Calculated properties

Q: What does r2SCAN+rVV10 give for monoclinic Th(C₂O₄)₂·4H₂O (C2/c)?
A: The Th 6d orbital occupancy per atom is 1.4, the VBM-referenced center of mass of the occupied Th 6d partial DOS is -4.36 eV, the Th 5f orbital occupancy per atom is 0.5, the VBM-referenced center of mass of the occupied Th 5f partial DOS is -2.73 eV, the H 1s orbital occupancy per atom is 0.4 and the VBM-referenced center of mass of the occupied H 1s partial DOS is -6.61 eV.

Q: What does r2SCAN+rVV10 give for rhombohedral LaSeSrTe (R3m)?
A: The La 5d orbital occupancy per atom is 2.2, the La 4f orbital occupancy per atom is 0.2, the occupied La 4f band centre relative to E_F is -2.60 eV, the Te 5s orbital occupancy per atom is 1.7, the occupied Te 5s band centre relative to E_F is -12.09 eV and the Te 5p orbital occupancy per atom is 4.8.

Q: What does DFT-r2SCAN give for tetragonal Cr₂RhV₃ (P4/mmm)?
A: The V 3d orbital occupancy per atom is 3.9, the occupied V 3d band centre relative to E_F is -1.98 eV, the Cr 3d orbital occupancy per atom is 5.2, the occupied Cr 3d band centre relative to E_F is -1.89 eV, the Rh 4d orbital occupancy per atom is 8.3 and the occupied Rh 4d band centre relative to E_F is -3.69 eV.

Q: What does DFT-r2SCAN give for monoclinic LaMoN₃ (C2/c)?
A: The N 2p orbital occupancy per atom is 3.9 and the VBM-referenced center of mass of the occupied N 2p partial DOS is -1.93 eV.

Q: What does r2SCAN+rVV10 give for triclinic C₉H₁₄CdN₃NaO₁₀ (P1̄)?
A: The N 2p orbital occupancy per atom is 3.8, the VBM-referenced center of mass of the occupied N 2p partial DOS is -5.02 eV, the H 1s orbital occupancy per atom is 0.6 and the VBM-referenced center of mass of the occupied H 1s partial DOS is -5.18 eV.

Q: What does r2SCAN+rVV10 give for 3R-Se₂W?
A: The W 5d orbital occupancy per atom is 5.0, the VBM-referenced center of mass of the occupied W 5d partial DOS is -3.23 eV, the Se 4p orbital occupancy per atom is 4.2 and the VBM-referenced center of mass of the occupied Se 4p partial DOS is -3.79 eV.

Q: What does DFT-r2SCAN give for RuPdGa2 (Fm-3m)?
A: The Ga 4p orbital occupancy per atom is 2.0 and the occupied Ga 4p band centre relative to E_F is -4.78 eV.

Task: estimate the DFT-r2SCAN result for tetragonal Ca₂FeGa₄Ir₃ (P4̄m2).
Answer: Ga 4p orbital occupancy per atom 2.3 and occupied Ga 4p band centre relative to E_F -3.32 eV

Q: What does DFT-r2SCAN give for SrPt2GeSb (P21/m)?
A: The Pt 5d orbital occupancy per atom is 9.1, the occupied Pt 5d band centre relative to E_F is -3.67 eV, the Ge 4s orbital occupancy per atom is 1.5, the occupied Ge 4s band centre relative to E_F is -8.89 eV, the Ge 4p orbital occupancy per atom is 3.0 and the occupied Ge 4p band centre relative to E_F is -3.40 eV.

Q: What does DFT-r2SCAN give for tetragonal AgBaGaMg₂ (I4mm)?
A: The Ga 4p orbital occupancy per atom is 3.6 and the occupied Ga 4p band centre relative to E_F is -1.38 eV.

Q: What does DFT-r2SCAN give for orthorhombic Ge₄Li₂O₉ (Pca2₁)?
A: The Ge 4s orbital occupancy per atom is 0.6, the VBM-referenced center of mass of the occupied Ge 4s partial DOS is -7.55 eV, the Ge 4p orbital occupancy per atom is 1.0, the VBM-referenced center of mass of the occupied Ge 4p partial DOS is -4.35 eV, the O 2p orbital occupancy per atom is 5.1 and the VBM-referenced center of mass of the occupied O 2p partial DOS is -2.49 eV.

Task: estimate the r2SCAN+rVV10 result for Ba8Bi4O3 (I4/mmm).
Answer: Ba 5p orbital occupancy per atom 5.9, occupied Ba 5p band centre relative to E_F -12.66 eV, Bi 6s orbital occupancy per atom 1.8, occupied Bi 6s band centre relative to E_F -9.26 eV, Bi 6p orbital occupancy per atom 4.6 and occupied Bi 6p band centre relative to E_F -0.57 eV

Q: What does r2SCAN+rVV10 give for orthorhombic ordered RaTe₀.₂₅Se₀.₇₅ (Pmmm)?
A: The Te 5s orbital occupancy per atom is 1.9, the VBM-referenced center of mass of the occupied Te 5s partial DOS is -9.13 eV, the Te 5p orbital occupancy per atom is 5.5, the VBM-referenced center of mass of the occupied Te 5p partial DOS is -0.70 eV, the Se 4p orbital occupancy per atom is 5.5 and the VBM-referenced center of mass of the occupied Se 4p partial DOS is -0.82 eV.

Task: estimate the DFT-r2SCAN result for monoclinic BiNi₂SbSc₂ (Pm).
Answer: Bi 6p orbital occupancy per atom 3.9, VBM-referenced center of mass of the occupied Bi 6p partial DOS -3.50 eV, Sb 5s orbital occupancy per atom 1.6, VBM-referenced center of mass of the occupied Sb 5s partial DOS -10.32 eV, Sb 5p orbital occupancy per atom 3.9 and VBM-referenced center of mass of the occupied Sb 5p partial DOS -3.69 eV

Task: estimate the r2SCAN+rVV10 result for monoclinic CaHI₂ (C2/m).
Answer: H 1s orbital occupancy per atom 1.0, VBM-referenced center of mass of the occupied H 1s partial DOS -4.40 eV, I 5p orbital occupancy per atom 5.7 and VBM-referenced center of mass of the occupied I 5p partial DOS -0.99 eV

Q: What does DFT-r2SCAN give for orthorhombic O₆P₂Sb (Cmcm)?
A: The O 2p orbital occupancy per atom is 4.7 and the occupied O 2p band centre relative to E_F is -5.70 eV.

Q: What does DFT-r2SCAN give for monoclinic Al₇La₃Pd₄ (C2/m)?
A: The Al 3p orbital occupancy per atom is 2.1 and the occupied Al 3p band centre relative to E_F is -2.92 eV.

Q: What does r2SCAN+rVV10 give for monoclinic NaOH·4H₂O (C2)?
A: The O 2p orbital occupancy per atom is 5.1, the VBM-referenced center of mass of the occupied O 2p partial DOS is -2.81 eV, the H 1s orbital occupancy per atom is 0.4 and the VBM-referenced center of mass of the occupied H 1s partial DOS is -6.00 eV.

Q: What does DFT-r2SCAN give for orthorhombic Au₄Ca₁₁In₉ (Cmmm)?
A: The Au 5d orbital occupancy per atom is 9.8, the occupied Au 5d band centre relative to E_F is -4.81 eV, the In 5s orbital occupancy per atom is 1.5, the occupied In 5s band centre relative to E_F is -5.26 eV, the In 5p orbital occupancy per atom is 2.8 and the occupied In 5p band centre relative to E_F is -1.70 eV.

Q: What does r2SCAN+rVV10 give for LiBaAuS2 (P2/c)?
A: The Ba 5p orbital occupancy per atom is 6.0, the VBM-referenced center of mass of the occupied Ba 5p partial DOS is -12.35 eV, the Au 5d orbital occupancy per atom is 9.6, the VBM-referenced center of mass of the occupied Au 5d partial DOS is -3.38 eV, the S 3p orbital occupancy per atom is 5.2 and the VBM-referenced center of mass of the occupied S 3p partial DOS is -2.03 eV.

Task: estimate the r2SCAN+U result for monoclinic O₁₀Pu₃U₂ (C2/m).
Answer: Pu 5f orbital occupancy per atom 4.8, VBM-referenced center of mass of the occupied Pu 5f partial DOS -2.61 eV, O 2p orbital occupancy per atom 4.7 and VBM-referenced center of mass of the occupied O 2p partial DOS -4.26 eV

Task: estimate the r2SCAN+U result for tetragonal CoF₄Mg (I4₁md).
Answer: Co 3d orbital occupancy per atom 7.1, VBM-referenced center of mass of the occupied Co 3d partial DOS -2.12 eV, F 2p orbital occupancy per atom 5.8 and VBM-referenced center of mass of the occupied F 2p partial DOS -4.05 eV

Task: estimate the DFT-r2SCAN result for La2Cu3Ga5 (P-4m2).
Answer: Ga 4s orbital occupancy per atom 1.1, occupied Ga 4s band centre relative to E_F -6.66 eV, Ga 4p orbital occupancy per atom 2.3 and occupied Ga 4p band centre relative to E_F -2.79 eV

Q: What does DFT-r2SCAN give for trigonal Be₂F₈KTl₃ (P3̄m1)?
A: The F 2p orbital occupancy per atom is 5.6 and the VBM-referenced center of mass of the occupied F 2p partial DOS is -2.41 eV.